First-principles data

formula & system & functional & remark & result \\
\hline
near-interface N_O plus H in an a-HfO₂/a-In₂O₃ stack & 0.6 Å into the amorphous In2O3 from interface 1 & HSE & one site in one model; includes a wider rearrangement of the stack; the passivant doesn't stay bonded at the defect; an unsure charge correction; its depth differs with its charge; not checked against measurements & binding energy (positive if bound) relative to a free H atom (charge +4 before and after) 3.03 eV \\
near-interface N_O plus H in an a-Al₂O₃/a-In₃GaZn₂O₈ stack & 6.9 Å into the amorphous In3GaZn2O8 from interface 1 & r²SCAN & one site in one model; includes a wider rearrangement of the stack; an unsure charge correction; its depth differs with its charge; not checked against measurements & binding energy (positive if bound) relative to a free H atom (charge +5 before and after) 4.06 eV; binding energy (positive if bound) relative to a free H atom (Fermi level at the VBM of amorphous In3GaZn2O8) 4.71 eV; binding energy (positive if bound) relative to a free H atom (Fermi level at mid-gap of amorphous In3GaZn2O8) 4.12 eV \\
hydrogen–nitrogen-vacancy complex in the vicinity of the Si(001)–Si₃N₄ interface & 0.3 Å into the amorphous Si3N4 from interface 1 & HSE & one site in one model; the defect moves or rebonds away from this site; includes a wider rearrangement of the stack; not checked against measurements & binding energy (positive if bound) relative to a free H atom (charge +1 before and after) 1.32 eV \\
O on N's site with added H near the interface of Al2O3 on Al0.25Ga0.75N(0001) & 3.6 Å into the Al0.25Ga0.75N from interface 1, the Ga face, (0001), of Al0.25Ga0.75N against Al2O3 & r²SCAN & one site in one model; the passivant doesn't stay bonded at the defect; not checked against measurements & binding energy (positive if bound) relative to a free H atom (charge +1 before and after) -0.44 eV \\
an N vacancy with added H near the interface of Al2O3 on GaN(0001) & 1.5 Å into the GaN from interface 1, the Ga face, (0001), of GaN against Al2O3 & HSE & one site in one model; the defect moves or rebonds away from this site; includes a wider rearrangement of the stack; the passivant doesn't stay bonded at the defect; its depth differs with its charge; not checked against measurements & binding energy (positive if bound) relative to a free H atom (charge +3 before and after) 0.80 eV; binding energy (positive if bound) relative to a free H atom (charge +2 before and after) 2.90 eV; binding energy (positive if bound) relative to a free H atom (Fermi level at the VBM of GaN) 3.35 eV; binding energy (positive if bound) relative to a free H atom (Fermi level at mid-gap of GaN) 2.00 eV \\
near-interfacial O-DB (backed by 2 Hf, H added) in the amorphous HfO₂/1L-MoS₂ stack & 1.2 Å into the amorphous HfO2 from interface 2 & HISS & one site in one model; the defect moves or rebonds away from this site; a lower structure may be missing; not checked against measurements & binding energy (positive if bound) relative to a free H atom (Fermi level at the VBM of monolayer MoS2) 4.19 eV \\
Si on Ga's site with added H near the interface of pseudomorphic Al0.25Ga0.75N on GaN(0001) & 3.6 Å into the GaN from interface 1, the Ga face, (0001), of GaN against Al0.25Ga0.75N & HISS & one site in one model; the passivant doesn't stay bonded at the defect; not checked against measurements & binding energy (positive if bound) relative to a free H atom (charge +1 before and after) -0.92 eV; binding energy (positive if bound) relative to a free H atom (Fermi level at the VBM of GaN) 3.10 eV; binding energy (positive if bound) relative to a free H atom (Fermi level at mid-gap of GaN) 1.08 eV \\
N_2O≡Si• dangling bond with added H, near the Si₂N₂O/Si(001) interface & 3.4 Å into the amorphous Si2N2O from interface 2 & r²SCAN & one site in one model; a lower structure may be missing; a form with H as a separate proton is probably lower; not checked against measurements & binding energy (positive if bound) relative to a free H atom (charge 0 before and after) 3.69 eV; binding energy (positive if bound) relative to a free H atom (Fermi level at the VBM of Si) 2.34 eV \\
C on O's site with added H near the interface of amorphous SiO2 on amorphous InGaZnO4 & 4.0 Å into the amorphous InGaZnO4 from interface 1 & HISS & one site in one model; includes a wider rearrangement of the stack; an unsure charge correction; the passivant doesn't stay bonded at the defect; not checked against measurements & binding energy (positive if bound) relative to a free H atom (Fermi level at the VBM of amorphous InGaZnO4) 6.16 eV; binding energy (positive if bound) relative to a free H atom (Fermi level at mid-gap of amorphous InGaZnO4) 4.38 eV \\
near-interface C_O plus H in an a-Al₂O₃/a-InGaZnO₄ stack & 1.2 Å into the amorphous InGaZnO4 from interface 1 & HISS & one site in one model; its depth differs with its charge; not checked against measurements & binding energy (positive if bound) relative to a free H atom (charge -1 before and after) 3.20 eV \\
O vacancy with added H near the interface of SiO₂ on the polar faces of GaN & 1.4 Å into the amorphous SiO2 from interface 2, the N face, (000-1), of GaN against SiO2 & HSE & one site in one model; includes a wider rearrangement of the stack; the passivant doesn't stay bonded at the defect; a nearby site is lower; a lower state of another sort isn't counted; not checked against measurements & binding energy (positive if bound) relative to a free H atom (charge +2 before and after) 1.06 eV; binding energy (positive if bound) relative to a free H atom (Fermi level at the VBM of GaN) 3.71 eV; binding energy (positive if bound) relative to a free H atom (Fermi level at mid-gap of GaN) 2.11 eV \\
O vacancy with added H near the amorphous Al₂O₃/amorphous SiO₂ interface & 2.6 Å into the amorphous Al2O3 from interface 1 & r²SCAN & one site in one model; includes a wider rearrangement of the stack; not checked against measurements & binding energy (positive if bound) relative to a free H atom (charge 0 before and after) 2.67 eV \\